DFT results

HfTaO4 in I41md
functional: LDA
remark: doubtful: it includes the strain energy of another functional's geometry
E$_{f}$: -3.36 eV per atom

TaWV2Ge2 in P4mm
functional: optB88-vdW
E$_{f}$: -0.05 eV per atom

Mg2CdZnSe4 in Amm2
functional: PET-MAD-S 1.6 (machine-learned potential)
E$_{f}$: -1.13 eV per atom

AgCuIn in I4mm
functional: PBEsol
E$_{f}$: 0.03 eV per atom

NbWRuC$_{3}$ in Cm
functional: PET-OMAD-S (machine-learned potential)
E$_{f}$: -0.04 eV per atom

CdHgSe2 in I-42d
functional: HSE06
E$_{f}$: -0.54 eV per atom

RbO in Cmce
functional: LDA
remark: doubtful: it includes the strain energy of another functional's geometry
E$_{f}$: -1.32 eV per atom
experimental value: Rb2O2 (Immm): formation enthalpy = -472 kJ/mol (298 K)

NaInI4 in I-4
functional: r²SCAN+rVV10
remark: doubtful: it includes the strain energy of another functional's geometry
E$_{f}$: -1.10 eV per atom

MgTi2Ir3 in P4/mmm
functional: r²SCAN+D3(BJ)-ATM
E$_{f}$: -0.86 eV per atom

Mg$_{3}$Cu$_{2}$Se$_{5}$ in R$\bar{3}$m
functional: MACE-MPA-0 (machine-learned potential)
E$_{f}$: -0.68 eV per atom

NbCuZn in P$\bar{6}$m2
functional: r2SCAN
E$_{f}$: 0.00 eV per atom

HfZrTaCu in I4/mmm
functional: r2SCAN
E$_{f}$: 0.06 eV per atom

LaPt$_{4}$Zn$_{2}$ in I4/mmm
functional: LDA
E$_{f}$: -0.63 eV per atom

Mo2AlC MAX phase in P63/mmc
functional: PBEsol
E$_{f}$: -0.22 eV per atom

Nb$_{2}$FePtSn$_{2}$ in I$\bar{4}$2d
functional: PBEsol
E$_{f}$: -0.42 eV per atom

NaAgSe in P6$_{3}$/mmc
functional: HSE06
E$_{f}$: -0.70 eV per atom

Sr2PtP in Amm2
functional: PBEsol
E$_{f}$: -0.92 eV per atom

BAl$_{2}$InN$_{3}$P in Amm2
functional: PET-OMat-S (machine-learned potential)
E$_{f}$: -0.65 eV per atom

WRu3N4 in Pmm2
functional: MS2
remark: doubtful: it includes the strain energy of another functional's geometry
E$_{f}$: 0.33 eV per atom

Ga$_{6}$Si$_{5}$ in R$\bar{3}$c
functional: HSE06
E$_{f}$: 0.15 eV per atom

Bi4SSe3Te2 in R3m
functional: LDA
remark: doubtful: it includes the strain energy of another functional's geometry
E$_{f}$: -0.33 eV per atom

ZrPt$_{8}$ in I4/mmm
functional: rev-vdW-DF2
remark: doubtful: it includes the strain energy of another functional's geometry
E$_{f}$: -0.52 eV per atom

CsYIn$_{2}$Br$_{3}$Cl$_{3}$ in P1
functional: PBEsol
E$_{f}$: -1.59 eV per atom

LaCoAs in I4$_{1}$md
functional: r2SCAN
E$_{f}$: -0.95 eV per atom